DFT results

At the HSE06 on r2SCAN geometries level, a Zn atom (with a share of the trapped electrons; neighbours O at 1.99, 2.00 and 2.19 Å; nearest metal Ga at 2.44 Å; 1.75 Å from the defect) at an O vacancy (charge 0; the missing O was bonded to 1 Ga and 3 Zn; nearest metals Ga at 1.6 Å, Zn at 1.7 Å, Zn at 2.6 Å, Zn at 2.8 Å and Ga at 3.2 Å) in amorphous gallium zinc oxide with an atomic Ga:Zn ratio of 1:5 (remark: such values missed their lab check; a learned potential made the glass) shows a ⁶⁷Zn NMR quadrupolar coupling parameter C_Q of 26.5 MHz and an asymmetry parameter η of the electric field gradient tensor of 0.86.